Calculated properties

## Ti₄N₄SO (#8)
HSE03 results
remark: doubtful: it includes the strain energy of another functional's geometry
energy of mixing from Ti2N2O and Ti2N2S in the Cmc21 structure: 4.102 meV/atom